## 4H-silicon carbide (P6$_3$mc, hexagonal), defect pair of Be on the Si site and vanadium on the Si site, 4H polytype, charge 0, spin 1/2, on the hexagonal site of Si and the quasi-cubic site of Si, about C1 symmetry, nucleus: Si with 4 C at 1.86 to 1.90 Å, 1.86 Å from the atom with the most spin, the 2nd highest in isotropic coupling's size of 3 such
PBEsol on HSE06 geometries results
remark: the isotropic part lacks core polarization
Si-29 contact hyperfine constant: 16.1 MHz
anisotropic HF interaction constant b for ²⁹Si (defined by A∥ = a + 2b): 0.25 MHz

## quartz (silicon dioxide) (P3$_2$21, trigonal), (Mg$_{Si}$ + Li$_{i}$) complex, charge 0, spin 1/2, about C1 symmetry, nucleus: Si with 4 O at 1.59 to 1.67 Å, 1.67 Å from the atom with the most spin
HSE results
remark: the isotropic part lacks core polarization
Si-29 contact hyperfine constant: 34.3 MHz
anisotropic HF interaction constant b for ²⁹Si (defined by A∥ = a + 2b): -0.84 MHz

## zircon-type hafnium orthosilicate, (B$_{Si}$ + V$_{O}$) complex, charge 0, spin 1/2, about Cs symmetry, nucleus: Si with 4 O at 1.62 to 1.64 Å, 2.95 Å from the atom with the most spin
PBEsol on HSE06 geometries results
remark: the isotropic part lacks core polarization
Si-29 contact hyperfine constant: -37.6 MHz
anisotropic HF interaction constant b for ²⁹Si (defined by A∥ = a + 2b): -0.71 MHz

## silicon, (S$_{Si}$ + Sn$_{Si}$) complex, charge +1, spin 1/2, about C3v symmetry, nucleus: Si with 3 Si at 2.34 to 2.35 Å and 1 S at 2.41 Å, with the most spin, mean of 3 alike
r2SCAN on HSE06 geometries results
remark: probably depends on the cell's size; the isotropic part lacks core polarization
Si-29 contact hyperfine constant: -39.9 MHz
anisotropic HF interaction constant b for ²⁹Si (defined by A∥ = a + 2b): -13.1 MHz

## β-silicon nitride, (Hf$_{Si}$ + V$_{N}$) complex, charge -2, spin 1/2, on the N site with 3 Si at a mean 1.74 Å, about Cs symmetry, nucleus: Si with 4 N at 1.68 to 1.76 Å, 3.06 Å from the atom with the most spin
PBEsol on HSE06 geometries results
remark: the isotropic part lacks core polarization
Si-29 contact hyperfine constant: -9.22 MHz
anisotropic HF interaction constant b for ²⁹Si (defined by A∥ = a + 2b): -3.23 MHz

## theta-aluminum oxide, Si$_{Al}$ center, charge 0, spin 1/2, on the Al site with 4 O at a mean 1.77 Å, about C1 symmetry, nucleus: Si with 4 O at 1.69 to 1.75 Å, part of the defect and with the most spin
PBEsol on HSE06 geometries results
remark: this charge is never the stable one; the isotropic part lacks core polarization
Si-29 contact hyperfine constant: -604 MHz
anisotropic HF interaction constant b for ²⁹Si (defined by A∥ = a + 2b): -29.4 MHz